Crystal & Theory & Remark & Result \\
\hline
cubic CaSe(100)/tetragonal BaZrN2(001) & r²SCAN+rVV10 & - & work of separation per unit area 1.03 J m⁻²; shortest distance across the interface 2.79 angstrom; interface dipole barrier 2.40 eV \\
tetragonal ZnP2(001)/rhombohedral GaGeTe(0001) & r²SCAN+rVV10 & - & work of separation per unit area 0.275 J m⁻²; shortest distance across the interface 3.12 angstrom; interface dipole barrier 0.337 eV \\
tetragonal Sr2ZnN2(001)/orthorhombic CaH2(011) & r²SCAN+rVV10 & - & work of separation per unit area 0.892 J m⁻²; shortest distance across the interface 2.33 angstrom; interface dipole barrier -2.01 eV \\
Fm-3m Pd(100) on P4/nmm LaSF(001) & r²SCAN+rVV10 & this method failed a lab check: work of separation & work of separation per unit area 2.22 J m⁻² \\